According to RPBE, a Co dopant on a Si site (Co_{Si}) in titanium disilicide [Cmcm] (Wyckoff 4c site of Si, shortest interatomic distance 2.38 Å (to Si)) (remark: not checked against measurements) has a formation energy relative to that of Co's most stable site (extreme Ti-rich limit, where a native defect costs no energy) of 0.63 eV, a formation energy relative to that of Co's most stable site (extreme Si-rich limit, where a native defect costs no energy) of 1.29 eV and a formation energy relative to that of Co's most stable site (chemical potentials midway between their two extremes) of 0.63 eV. At the DFT-PBEsol level, a Co dopant on a Rh site (Co_{Rh}) in rhodium silicide [Pnma] (remark: not checked against measurements; it's magnetic in only some functionals) shows a formation energy relative to that of Co's most stable site (extreme Rh-rich limit, where a native defect costs no energy) of 1.04 eV, a formation energy relative to that of Co's most stable site (extreme Si-rich limit, where a native defect costs no energy) of 0.00 eV and a formation energy relative to that of Co's most stable site (chemical potentials midway between their two extremes) of 0.00 eV. According to DFT-r2SCAN, a Co dopant on an Al site (Co_{Al}) in CuAl [C2/m] (4i Wyckoff site of Al, closest atom Cu at a distance of 2.50 Å, unit cell with β = 125°) (remark: not checked against measurements) has a formation energy relative to that of Co's most stable site (extreme Cu-rich limit, where a native defect costs no energy) of 1.58 eV, a formation energy relative to that of Co's most stable site (extreme Al-rich limit, where a native defect costs no energy) of 2.49 eV and a formation energy relative to that of Co's most stable site (chemical potentials midway between their two extremes) of 2.04 eV. At the DFT-PBEsol level, a Co dopant on a Si site (Co_{Si}) in trimolybdenum silicide [Pm-3n] (remark: not checked against measurements; it's magnetic in only some functionals) shows a formation energy relative to that of Co's most stable site (extreme Mo-rich limit, where a native defect costs no energy) of 0.00 eV, a formation energy relative to that of Co's most stable site (extreme Si-rich limit, where a native defect costs no energy) of 1.67 eV and a formation energy relative to that of Co's most stable site (chemical potentials midway between their two extremes) of 0.00 eV. At the RPBE level, a Co dopant on a Ru site (Co_{Ru}) in ruthenium monosilicide [Pm-3m] (remark: not checked against measurements; it's magnetic in only some functionals) shows a formation energy relative to that of Co's most stable site (extreme Ru-rich limit, where a native defect costs no energy) of 0.00 eV, a formation energy relative to that of Co's most stable site (extreme Si-rich limit, where a native defect costs no energy) of 0.00 eV and a formation energy relative to that of Co's most stable site (chemical potentials midway between their two extremes) of 0.00 eV. According to DFT-PBEsol, a Co dopant on a Ni site (Co_{Ni}) in nickel monosilicide [Pnma] (remark: not checked against measurements) has a formation energy relative to that of Co's most stable site (extreme Ni-rich limit, where a native defect costs no energy) of 0.00 eV, a formation energy relative to that of Co's most stable site (extreme Si-rich limit, where a native defect costs no energy) of 0.00 eV and a formation energy relative to that of Co's most stable site (chemical potentials midway between their two extremes) of 0.00 eV.